Simulation summary

| crystal | space group | method | remark | energy of mixing from AgCd2GaS4 and AgCd2GaSe4 in the I-42m structure [meV/atom] |
|---|---|---|---|---|
| AgCd₂GaSe₂S₂ | Fmm2 | DFT-LDA | doubtful: it includes the strain energy of another functional's geometry | 5.571 |